[PBEsol on HSE06 geometries] all-amorphous HfO₂-on-In₃GaZn₂O₈ stack, interstitial Ag (charge +1; 0.5 Å into the amorphous In3GaZn2O8 from the interface; nearest its centre are Ag at 0.0 Å, O at 2.2 Å and O at 2.2 Å) in a stack (remark: atoms' shifts narrowly missed their lab check; one small model of the interface; includes a wider rearrangement of the stack; atoms move off their sites): defect-induced initial-state In 3d core-level shift for one atom 3.1 Å from the defect center = 0.12 eV, defect-induced initial-state O 1s core-level shift for one atom 3.2 Å from the defect center = 0.13 eV, defect-induced initial-state Hf 4f core-level shift for one atom 3.2 Å from the defect center = 0.04 eV, defect-induced initial-state O 1s core-level shift for one atom 3.3 Å from the defect center = -0.05 eV
[PBEsol on HSE06 geometries] all-amorphous HfO₂-on-InGaZnO₄ stack, O vacancy (charge +2; 5.2 Å into the amorphous InGaZnO4 from the interface; nearest its centre are In at 2.1 Å, O at 2.2 Å and O at 2.4 Å) in a stack (remark: atoms' shifts narrowly missed their lab check; one small model of the interface; includes a wider rearrangement of the stack; atoms move off their sites): defect-induced initial-state In 3d core-level shift for one atom 2.1 Å from the defect center = 0.39 eV, defect-induced initial-state O 1s core-level shift for one atom 2.2 Å from the defect center = 0.39 eV, defect-induced initial-state O 1s core-level shift for one atom 2.4 Å from the defect center = 0.35 eV, defect-induced initial-state Zn 2p core-level shift for one atom 2.6 Å from the defect center = 0.44 eV, defect-induced initial-state In 3d core-level shift for one atom 2.6 Å from the defect center = 0.53 eV, defect-induced initial-state O 1s core-level shift for one atom 2.6 Å from the defect center = -0.63 eV
[PBEsol on HSE06 geometries] all-amorphous Al₂O₃-on-In₃GaZn₂O₈ stack, O vacancy with added 2 F (charge 0; 6.6 Å into the amorphous In3GaZn2O8 from the interface; nearest its centre are In at 1.2 Å, F at 1.4 Å and O at 2.1 Å) in a stack (remark: atoms' shifts narrowly missed their lab check; one small model of the interface; includes a wider rearrangement of the stack): defect-induced initial-state In 3d core-level shift for one atom 1.2 Å from the defect center = -0.02 eV, defect-induced initial-state O 1s core-level shift for one atom 2.1 Å from the defect center = 0.25 eV, initial-state contribution to the defect-induced O 1s binding-energy shift ΔE_B of an individual atom 2.4 Å from the defect center (algebraically lower of 2 distinct shifts at that distance) = -0.46 eV, initial-state O 1s core-electron binding energy shift (ΔCEBE) induced by the defect on one atom lying 2.4 Å from its centre, the higher in value of 2 classes at that radius = 0.11 eV, defect-induced initial-state In 3d core-level shift for one atom 2.6 Å from the defect center = 0.17 eV, defect-induced initial-state O 1s core-level shift for one atom 2.8 Å from the defect center = 0.15 eV